DFT results

Calculations on the band of the O-H stretch of OH bonded to Hf and Zr (one mode per cell) at the reacting site after the step Hf-O-H* + ZrCl4 → Hf-O-ZrCl3* + HCl (earlier: HfCl4 binds at O-H and loses Cl as HCl, then H2O replaces the grafted group's Cl with OH, releasing HCl (three times)) on hydroxylated α-cristobalite SiO2(101) (single silanols, 4.9 OH/nm²) (cell area 1.6 nm²) with rev-vdW-DF2 (remark: the product may have lower forms) yield a mean bond length ⟨r⟩ of the stretching bonds of 0.973 Å.
With HSE06 on r2SCAN+rVV10 geometries, we obtain for magnesium-doped Hf0.5Zr0.5O2 in the polar Pca2_1 phase, Mg on 3.12% of cation sites with compensating V_O on 1.56% of O sites ((111) epitaxial film, biaxial strain of -2%, alloy modelled by one Zr16Hf15MgO63 SQS, spatially uniform switching by oxygen transit through the metal planes, via Pbcm) (remark: not checked against measurements) a polarisation switching barrier of 157.6 meV per formula unit.
Calculations on oxygen vacancy near the a-ZrO2/a-Al2O3 interface (d = 0.5 Å from interface 2 into a-Al2O3, first shell 2 Al / 1 Zr) with DFT-HSE06 (remark: one site in one model; shallow levels aren't counted; a nearby site is lower; a lower state of another sort isn't counted; a lower structure may be missing) yield a stable charge state at the a-ZrO2 VBM of 2 e and a thermodynamically stable charge state for EF at the a-ZrO2 CBM of 0.00 e.
With HSE06+rVV10 on r2SCAN+rVV10 geometries, we obtain for one Mo atom on free-standing monolayer 1H-MoSe2 with a vacancy of one Mo and three of its Se neighbours (cut from the upper face) (remark: the same calculation in r2SCAN+rVV10 missed its lab check) an adsorption energy at the most stable site, relative to the isolated atom (positive = bound) of 6.47 eV and a lowest-energy-site energy with respect to an adatom on the pristine monolayer of -5.46 eV.
Calculations on an isolated pair of neutral Ru and Tl atoms (lowest electronic state found, relative to the separate atoms) with scalar-relativistic MP2 (remark: not checked against measurements) yield an interaction energy at a separation of 0.7 Å of 1285.1 eV, an interaction energy at a separation of 0.8 Å of 756.7 eV, an interaction energy at a separation of 0.9 Å of 458.7 eV and an interaction energy at a separation of 1 Å of 287.8 eV.
With rev-vdW-DF2, we obtain for the WS2 monolayer supported on a polar α-In2Se3-like Ga2S3 monolayer ((2×2)/(√3×√3)R30° supercell, polar layer strained to match, polarization pointing away from WS2 on its octahedral side) (remark: not checked against measurements) an energy of the valence band top measured from the vacuum level above of -5.942 eV and an energy of the conduction band bottom with the top-side vacuum level set to zero of -5.378 eV.
Calculations on the etch step (*N)2(*NH)SiF + COF2(g) → (*N)2SiF2 + *NH(COF) (COF2 breaking the Si-N back bond (to *NH)) on β-Si3N4(0001) with 6.0 NH2 and 6.0 NH per nm² (1.50 nm² cell) with ωB97M-V//r2SCAN+rVV10 (remark: r2SCAN+rVV10 missed its lab check on barriers) yield an Ea from the adsorbed state of 2.59 eV, an energy of the TS referenced to the separated reactants of 2.23 eV, a reverse activation barrier, Ea,rev of 0.54 eV and an effective barrier, defined as the largest rise from any state to a later state of 2.59 eV.
Calculations on an F atom (bonded to Hf) of intact adsorbed HfF4 on TiN(111), with a full layer of O in the places of the next N, and H on one O in three (coverage 1.08 per nm²) with r2SCAN+rVV10 (remark: an idealized termination) yield an interatomic distance between bonded F and Hf atoms of 1.90 Å and a height above the topmost non-hydrogen atom of the adsorbate-free surface of 4.2 Å.
With PBE0-D3(BJ)/SMD//B3LYP-D4 with no outer waters, we obtain for the aqueous half-reaction [Sb(OH)6]⁻ + 2 H⁺ + 2 e⁻ ⇌ [Sb(OH)4]⁻ + 2 H2O (remark: the same calculation in ωB97M-V/SMD missed its lab check; the method's mean absolute error on like measurements is 0.38 V) an E° vs SHE of 0.39 V.
Calculations on a Cl atom (bonded to Mo) of intact adsorbed MoO2Cl2 on bare, unpassivated (001) surface of the monoclinic polymorph of HfO2 (θ = 0.95 nm⁻²) with r2SCAN ΔSCF on r2SCAN+rVV10 geometries (remark: not checked against measurements; the surface is metastable, as it has a lower form; partly dissociated, with a bond stretched by over 18%; at best metastable, as a reacted form is lower; a bond of the surface opens) yield a ΔEB(Cl 2p3/2) relative to Mo-bonded Cl in MoO2Cl2 gas of -2.70 eV, a Cl 2p3/2 BE shift, initial-state part (reference: Cl bonded to Mo in gas-phase MoO2Cl2) of -1.24 eV and a final-state contribution to the Cl 2p3/2 core-level shift relative to Cl bonded to Mo in gas-phase MoO2Cl2 of -1.46 eV.
Calculations on an antiparallel bilayer of InSe in AbbA BaaB stacking (stacking order: bottom → top, anions: uppercase) with rev-vdW-DF2 in Quantum ESPRESSO on VASP's geometries (remark: not checked against measurements) yield a potential step (top vacuum minus bottom vacuum) of -0.3 mV.
Calculations on a C atom (in C12H13Ru; bonded to H and 2 C, and to Ru of the surface; one of 2 alike) of reacted (benzene)(1,3-cyclohexadiene)ruthenium (split into C12H13Ru (on Al and Ru) and H (on Ru)) on clean RuAl(110) surface (θ = 1.00 nm⁻²) with PBEsol ΔSCF on r2SCAN+rVV10 geometries (remark: its lab check passed, but had no case like this; other products may be lower) yield a C 1s BE (vs. EF, one-point calibration to experiment) of 284.35 eV.
With harmonic transition-state theory on r2SCAN+rVV10//rev-vdW-DF2, we obtain for the reaction MoCp(CO)* → Mo(CO)* + (Cp)* on Mo(321) (remark: the same calculation in rev-vdW-DF2 missed its lab check on barriers; the barrier may be far too high, as the path may not begin at the reactant's lowest pose; DFT didn't follow the whole path) a 200 °C forward rate constant, log10(k/s⁻¹) of 5.3, a 300 °C forward rate constant, log10(k/s⁻¹) of 6.6, a 400 °C forward rate constant, log10(k/s⁻¹) of 7.6 and a log10 of the reverse rate constant in s⁻¹ at 300 °C, per site at unit coverages of 6.6.
Calculations on SF6 adsorbed on AlN(0001) with NH2 on 3/4 of the top Al atoms and NH3 on the remaining 1/4 (non-dissociative adsorption, θ = 1.00 nm⁻²) with RPBE-D3//r2SCAN+rVV10 (remark: not checked against measurements; the slab has an unscreened polarization field) yield an E_slab+ads − E_slab − E_ads,free of -0.20 eV.
With PBE0-D3(BJ)//ωB97X-D3(BJ), we obtain for gaseous TaS (name: tantalum monosulfide) (remark: not checked against measurements; includes a large, rough spin-orbit shift) a VDE (anion) of 1.36 eV.
Calculations on CF2C(O)O* → CFC(O)O* + F* on Cu(111) with optB88-vdW//rev-vdW-DF2 (remark: the same calculation in rev-vdW-DF2 missed its lab check) yield an activation energy from the adsorbed reactant of 0.66 eV.
With CCSD(T)//PBE0-D3(BJ), we obtain for the gas-phase reaction SnHEt3 → SnEt3 + H a bond dissociation enthalpy at 298 K of 318.5 kJ/mol.
Calculations on a Zn atom (neighbours O at 1.94, 2.06 and 2.08 Å; H at 1.63 Å; nearest metal In at 3.13 Å; 1.63 Å from the defect) at interstitial H (charge -1; as H on metal; nearest metals Zn at 1.6 Å, In at 1.9 Å, In at 2.4 Å, In at 3.1 Å and In at 3.2 Å) in amorphous In-Ga-Zn oxide (In:Ga:Zn = 4:2:3) with HSE06 ΔSCF on r2SCAN geometries (remark: not checked against measurements; a learned potential made the glass; usually not the lowest form at this charge; includes a lasting rearrangement of the glass; without the cell's charged background, about 0.2 eV higher per unit of positive charge) yield a Zn 2p core-level shift (CLS) from the mean Zn binding energy in the pristine film of 0.02 eV.
With HSE06 on r2SCAN geometries, we obtain for an O atom (bonded to 1 In, 1 Ga and 2 Zn; 3.75 Å from the defect) at interstitial H (charge -1; as a hydroxyl; nearest metals Ga at 2.4 Å, Zn at 2.5 Å, Zn at 2.6 Å, Zn at 2.7 Å and Ga at 2.9 Å) in In-Ga-Zn oxide (amorphous, 1:3:6 metal atomic ratio) (remark: such values missed their lab check; a learned potential made the glass; metals trap two of the electrons, and in HSE06 such forms are almost never as stable as charge +1; includes a lasting rearrangement of the glass) an electric quadrupole coupling constant C_Q of the O-17 nucleus of 2.25 MHz.
Calculations on aqueous Zr-O scission with OH⁻ as the etching species (Zr(OH)3-OZr(OH)3 cluster for ZrO2) (hydrolysis in 1 M etchant with 3 extra explicit solvent waters) with ωB97M-V/SMD//B3LYP-D4 (remark: this method missed its lab check; includes the metal's uptake of water; the metal may hold too few waters; forms with a further bridge, which can be much lower, were left out) yield a Gibbs energy change ΔG for forming the prereaction complex from the separated reactants at 25 °C of -96.0 kJ/mol, an activation free energy ΔG‡ for breaking the Zr-O bond at 25 °C (referenced to infinitely separated reactants) of -46.8 kJ/mol and a Gibbs free energy change from the separated reactants to the product complex at 25 °C of -76.5 kJ/mol.
Calculations on the second transition state in the aqueous oxidation of the Si-C bond of Si(OSiH3)3-CH3 (a cluster model of a low-k organosilicate) by H2O2 (3 further explicit waters, etchant at 1 mol/L, multistep oxidation; at this point: C-O forms, Si-C breaks and O-O breaks) with B3LYP-D4/C-PCM yield a silicon–carbon separation along the bond to the leaving group of 1.990 Å and a magnitude of the imaginary wavenumber of 552 1/cm.
Calculations on a Ga atom (with a share of the trapped electrons; neighbours O at 1.88, 1.96 and 2.00 Å; nearest metal In at 2.77 Å; 4.32 Å from the defect) at an O vacancy holding one H (charge -1; as H on metal; the missing O was bonded to 1 In and 2 Zn; nearest metals Zn at 1.9 Å, Zn at 1.9 Å, In at 2.5 Å, Zn at 3.0 Å and Ga at 3.1 Å) in amorphous In-Ga-Zn oxide (In:Ga:Zn = 1:1:4) with LAK ΔSCF on r2SCAN geometries (remark: not checked against measurements; a learned potential made the glass; metals trap two of the electrons, and in HSE06 such forms are almost never as stable as charge +1; includes a lasting rearrangement of the glass; without the cell's charged background, about 0.2 eV higher per unit of positive charge) yield a Ga 2p core-level shift (CLS) from the mean Ga binding energy in the pristine film of 0.08 eV.
With PBE0-D3(BJ)//ωB97X-D3(BJ), we obtain for the gas-phase dissociation VO(OH)2 → VO(OH) + OH (remark: not checked against measurements) a dissociation energy at 0 K of 4.59 eV.
With DFT-PBEsol, we obtain for cobalt segregated at the Cu(111)∥Ru(0001) coincidence interface (one impurity atom per 0.72 nm², near-coincidence match of 13:12 surface cells, in-plane rotation 16.1°, misfit accommodated by straining the ruthenium -2.7% and -2.7%) (remark: not checked against measurements; an idealized interface, with no sites tried inside the Ru) a minimum segregation energy over all sites, relative to a substitutional site in bulk Cu (negative if bound) of -0.23 eV.